Simulation summary

Crystal	Space group	Case	experiment	Theory	Remark	Result
MnPb	P213	-	-	PBE	doubtful: it includes the strain energy of another functional's geometry	heat of formation 0.51 eV atom⁻¹
CaPtCdSn	Amm2	+3% biaxial strain in the (010) plane, other dimensions held	-	MACE-MPA-0 (machine-learned potential)	-	E_strain 14.78 meV/atom; mean biaxial stress (tension positive) 3.202 GPa
zinc-blende InP	F-43m	-0.75% uniaxial strain along [110]	unstrained InP (cubic, F-43m): electron mass = 0.08 m_e	LDA	-	average electron effective mass 0.05 m_0
scandium(III) selenide (Sc2Se3)	Pnma	+2% biaxial strain in the (100) plane	-	PET-OMat-S (machine-learned potential)	-	cell volume per atom 22.0 Å³/atom
TiNb3WC5	R3m	-	-	PET-MAD-S 1.6 (machine-learned potential)	-	Hill shear modulus 149.7 GPa; E_VRH 377.8 GPa; C11 451.1 GPa; C12 151.0 GPa; C13 190.1 GPa; C33 412.6 GPa
Ge2As2Te5	P-3m1	-2% biaxial strain in the (0001) plane	-	LDA	-	E_strain 7.121 meV/atom; mean biaxial stress (tension positive) -2.135 GPa
Mg4SnSiO8	P3m1	-	-	SevenNet-l3i5 (machine-learned potential)	-	heat of formation -2.40 eV atom⁻¹
Hf2SSe3	P-3m1	P-3m1 order with 12% unlike pairs	-	PBE+D3(BJ)	-	heat of formation -1.43 eV atom⁻¹